Computed values

- BaMnCrO6 (P-3m1): r2SCAN+U (remark: the magnetic order is undecided) highest magnetic moment on any atom 2.78 μ_B, magnetization 0.26 T, absolute value of the spin polarization at EF 96 %, lowest energy among non-FM spin configurations, referenced to FM 0.0 meV per magnetic atom
- F₄O₂₃Si₈V₉ (No. 2): r2SCAN+rVV10 shear modulus 31 GPa, Young's modulus 79 GPa
- BeMnO₂ (No. 33): DFT-HSE06 computed Eg^dir 4.27 eV, ρ_calc 4.20 g/cm3, energy relative to competing phases 52 meV/atom
- Co₇CrGa₁₆ (No. 123): DFT-r2SCAN highest magnetic moment on any atom 2.90 μ_B, magnetization 0.00 T, absolute value of the spin polarization at EF 0.00 %, lowest energy among non-FM spin configurations, referenced to FM -6 meV per magnetic atom
- O₉Sc₂Se₃ (No. 176): DFT-HSE06 computed Eg^dir 5.91 eV
- Ga₃In₄P₃Se₆ (No. 22): DFT-HSE06 computed VBM–CBM gap 1.32 eV
- Fe₂HfLa (No. 10): DFT-r2SCAN ρ_calc 8.96 g/cm3, energy relative to competing phases 46 meV/atom, atomization energy per atom 5.05 eV/atom, Fermi-level density of states 0.66 per eV per atom
- Cr2VO5 (P-1): r2SCAN+U formation enthalpy -2.38 eV/atom